Computed values

Calculations on neutral V_Te in zirconium telluride (Zr₃Te₂) [I4/mmm] (25-atom supercell) with HSE06+D3(BJ) yield a mean density of states in a window of roughly ±0.4 eV centred on EF of 0.461 states/eV per atom.
With LDA, we obtain for NiCu4 [I4/mmm] a mean density of states in a window of roughly ±0.4 eV centred on EF of 0.626 states/eV per atom.
Calculations on titanium vanadium molybdenum nitride (TiV₂MoN₄) [P3m1] with PBEsol yield a mean density of states in a window of roughly ±0.4 eV centred on EF of 0.404 states/eV per atom.
With PBEsol, we obtain for Zn_Ga in Pd-Ni-Ga compound PdNiGa [P4/nmm] (1 in every 8 substituted) a mean density of states in a window of roughly ±0.4 eV centred on EF of 0.689 states/eV per atom.
Calculations on Zn_Co (site 5 of 5) in Co-Ag compound Co₅Ag₃ [P3m1] (20% Zn substitution) with r²SCAN yield a mean density of states in a window of roughly ±0.4 eV centred on EF of 0.677 states/eV per atom, a spin polarization near the Fermi level of -60.38 %, a total spin moment per cell of 7.418 Bohr magnetons and a largest local magnetic moment (spin contribution) of 2.013 Bohr magnetons.
With r²SCAN, we obtain for a neutral Ni vacancy (next to 4 Cr and 8 Ni) in CrNi6Sb [P4/mmm] (32-atom cell) a mean density of states in a window of roughly ±0.4 eV centred on EF of 0.952 states/eV per atom, a spin polarization near the Fermi level of 35.36 %, a total spin moment per cell of 10.87 Bohr magnetons and a largest local magnetic moment (spin contribution) of 2.673 Bohr magnetons.
Calculations on the La-Co-In compound La₃Co₂In₄ [P3] with LDA yield a mean density of states in a window of roughly ±0.4 eV centred on EF of 0.858 states/eV per atom.
Calculations on Li_Mg (next to 1 Cu, 9 Mg and 2 Y) in Mg-Y-Cu compound Mg₁₁YCu [C2/m] (9.09% Li substitution) with MS-B86bl yield a mean density of states in a window of roughly ±0.4 eV centred on EF of 0.493 states/eV per atom.
Calculations on the Sr-Ca-Pt-Pd compound Sr₂Ca₂Pt₂Pd [R3m] with SOGGA11 yield a mean density of states in a window of roughly ±0.4 eV centred on EF of 0.364 states/eV per atom and an alloy formation enthalpy from the R3̄m parent compounds Ca₄Pt₂Pd and Sr₄Pt₂Pd of 21.04 meV atom⁻¹.
Calculations on Mg3Hf2TaN6 [C2/m] with r²SCAN yield a mean density of states in a window of roughly ±0.4 eV centred on EF of 0.159 states/eV per atom.
Calculations on Ag_Au in Ca-La-Au-Zn compound CaLaAuZn [F4̄3m] (1 in every 8 substituted) with mBEEF yield a mean density of states in a window of roughly ±0.4 eV centred on EF of 0.662 states/eV per atom.
With r²SCAN+SOC, we obtain for Sn_Hf in barium scandium hafnium oxide (Ba₃ScHf₂O₉) [P3̄m1] (1 in every 4 substituted) a mean density of states in a window of roughly ±0.4 eV centred on EF of 0.624 states/eV per atom.
With PBEsol, we obtain for neutral V_Ni (14-fold site) in cobalt nickel germanide (Co₅Ni₂Ge₄) [P3m1] (33-atom supercell) a mean density of states in a window of roughly ±0.4 eV centred on EF of 0.905 states/eV per atom, a spin polarization near the Fermi level of -25.14 %, a total spin moment per cell of 6.953 Bohr magnetons and a largest local magnetic moment (spin contribution) of 1.171 Bohr magnetons.
Calculations on In₅NP₂Sb₂ [Cm] with r²SCAN yield a mean density of states in a window of roughly ±0.4 eV centred on EF of 0.102 states/eV per atom.
With optB88-vdW, we obtain for D022 vanadium trialuminide a mean density of states in a window of roughly ±0.4 eV centred on EF of 0.286 states/eV per atom.
With HSE06, we obtain for neutral Va_V in Ta-V-Ru compound Ta₂VRu₅ [Pbam] (32-atom supercell) a mean density of states in a window of roughly ±0.4 eV centred on EF of 0.420 states/eV per atom.
Calculations on a neutral H interstitial in La2PtSi2 [C2/m] (30-atom cell) with PBEsol (remark: doubtful: the average over energy may be far from the value at the Fermi level itself, and can even change the other way) yield a mean density of states in a window of roughly ±0.4 eV centred on EF of 0.597 states/eV per atom.
With r²SCAN+D3(BJ)-ATM, we obtain for Nb substituting for Au in Au [Im-3m] (1 in 32) a mean density of states in a window of roughly ±0.4 eV centred on EF of 0.336 states/eV per atom.
With HSE06, we obtain for neutral Va_V in V-Ir-Zn compound V₂Ir₃Zn [P4/mmm] (24-atom supercell) a mean density of states in a window of roughly ±0.4 eV centred on EF of 0.487 states/eV per atom.
Calculations on Al substituting for Ga in Ti3MoGa2 [P4/mmm] (1 in 8) with PBEsol yield a mean density of states in a window of roughly ±0.4 eV centred on EF of 0.714 states/eV per atom.
Calculations on As_Sn (site 1 of 4) in tin silicide (Sn₂Si₃) [Cm] (1 in every 12 substituted) with HSE03 yield a mean density of states in a window of roughly ±0.4 eV centred on EF of 0.175 states/eV per atom.
Calculations on Mg_Cr in L12 CrPt₃ (1 in every 8 substituted) with HSEsol (remark: doubtful: the cells may be in different spin or electronic states, so their differences needn't come from the stated change) yield a mean density of states in a window of roughly ±0.4 eV centred on EF of 0.728 states/eV per atom, a spin polarization near the Fermi level of 29.78 % and a total spin moment per cell of 22.24 Bohr magnetons.
Calculations on a neutral Y-on-Mg antisite in Mg3Y3PtGa2 [P31m] (27-atom cell) with HISS yield a mean density of states in a window of roughly ±0.4 eV centred on EF of 0.467 states/eV per atom.
With optPBE-vdW, we obtain for neutral Co_Sc in Sc-Hf-Ir-Co compound ScHfIrCo [F4̄3m] (32-atom supercell) a mean density of states in a window of roughly ±0.4 eV centred on EF of 0.661 states/eV per atom, a spin polarization near the Fermi level of -5.89 %, a total spin moment per cell of 9.466 Bohr magnetons and a largest local magnetic moment (spin contribution) of 1.793 Bohr magnetons.